Simulation summary

potassium calcium cadmium antimonide (K2CaCdSb2) in P-4m2, under uniaxial strain of +1.2% in the [100] direction
functional: PET-MAD-S 1.6 (machine-learned potential)
strain energy per atom: 0.622 meV/atom
uniaxial stress (tension positive): 0.486 GPa

intermetallic Sc6CuAuIn4 in I4/mmm, -3% biaxial strain parallel to (001)
functional: r²SCAN
remark: doubtful
strain energy per atom: 8.076 meV/atom

Cu3AsS4 in P-43m, +2% strain along the [110] axis, no transverse cell relaxation
functional: HISS
strain energy per atom: 2.882 meV/atom
uniaxial stress (tension positive): 2.486 GPa

D019 Mn3Ge, +2.4% biaxial strain parallel to (11-20), zero out-of-plane strain
functional: PET-OMat-S (machine-learned potential)
strain energy per atom: 2.985 meV/atom
mean in-plane stress σ∥ (positive = tensile): 2.087 GPa